{"formula": "ordered Cs1.5Na0.5MoO4", "sg": "P-3m1", "xc": "GW (G0W0@r²SCAN)", "calculated least direct gap [eV]": 7.57, "quasiparticle weight at valence top": 0.76, "quasiparticle weight at conduction bottom": 0.80, "calculated band gap with spin-orbit coupling [eV]": 7.54, "calculated least direct gap with spin-orbit coupling [eV]": 7.57}
{"formula": "strontium azide", "sg": "Fddd", "xc": "GW (G0W0@r²SCAN)", "calculated least direct gap [eV]": 6.98, "quasiparticle weight at valence top": 0.80, "quasiparticle weight at conduction bottom": 0.83, "calculated band gap with spin-orbit coupling [eV]": 6.95, "calculated least direct gap with spin-orbit coupling [eV]": 6.98}
{"formula": "CrO2", "sg": "C2/m", "xc": "DFT-HSE06", "calculated least direct gap [eV]": 0.81}
{"formula": "magnesium titanium oxide (Mg2Ti3O8)", "sg": "P63mc", "xc": "GW (G0W0@r²SCAN)", "calculated least direct gap [eV]": 5.06, "quasiparticle weight at valence top": 0.74, "quasiparticle weight at conduction bottom": 0.74}
{"formula": "As2InNaO7", "sg": "C2/c", "xc": "DFT-HSE06", "calculated least direct gap [eV]": 4.63, "calculated band gap with spin-orbit coupling [eV]": 4.63}
{"formula": "AgCl6InRb2 double perovskite", "xc": "r²SCAN+rVV10", "calculated least direct gap [eV]": 1.51}
{"formula": "lanthanum plutonium oxide (La3PuO7)", "sg": "Cmcm", "xc": "r²SCAN+U", "calculated least direct gap [eV]": 1.75, "calculated band gap with spin-orbit coupling [eV]": 1.73}
{"formula": "C8H22I4N2Pb", "sg": "P21/c", "xc": "DFT-HSE06", "calculated least direct gap [eV]": 2.83, "calculated band gap with spin-orbit coupling [eV]": 2.04, "calculated least direct gap with spin-orbit coupling [eV]": 2.04}
{"formula": "lithium barium osmium oxide (LiBa3OsO6)", "sg": "R-3c", "xc": "DFT-HSE06", "calculated least direct gap [eV]": 2.76}
{"formula": "AgCrP2Se6", "sg": "C2", "xc": "DFT-HSE06", "calculated least direct gap [eV]": 1.57}
{"formula": "Ga2GeTe", "sg": "I-42d", "xc": "DFT-HSE06", "calculated least direct gap [eV]": 1.13, "calculated band gap with spin-orbit coupling [eV]": 0.94, "calculated least direct gap with spin-orbit coupling [eV]": 0.94}
{"formula": "potassium bismuth oxide (K5BiO5)", "sg": "C2/c", "xc": "DFT-HSE06", "calculated least direct gap [eV]": 3.04, "calculated band gap with spin-orbit coupling [eV]": 3.05, "calculated least direct gap with spin-orbit coupling [eV]": 3.05}
{"formula": "thallium zinc plutonium sulfide (TlZnPuS3)", "sg": "Cmcm", "xc": "DFT-HSE06", "calculated least direct gap [eV]": 2.52}
{"formula": "C14H14O7Zn", "sg": "P21", "xc": "DFT-HSE06", "calculated least direct gap [eV]": 3.59, "calculated band gap with spin-orbit coupling [eV]": 3.59}
{"formula": "C10H10S8", "sg": "P-1", "xc": "DFT-HSE06", "calculated least direct gap [eV]": 2.66, "calculated band gap with spin-orbit coupling [eV]": 2.63}
{"formula": "europium magnesium ruthenium hydride (EuMgRuH6)", "sg": "F-43m", "xc": "DFT-HSE06", "calculated least direct gap [eV]": 1.61}